Compound & Symmetry & Theory & Remark & Energy of mixing ΔE$_{mix}$ (reference states: CdO and ZnO, both in space group Fm$\bar{3}$m) [meV atom⁻¹] \\
\hline
cubic ordered Zn$_{0.75}$Cd$_{0.25}$O & Pm$\bar{3}$m, no. 221 & DFT (PBE) & doubtful: the cell and its end members may not have kept one structure & 87.95 \\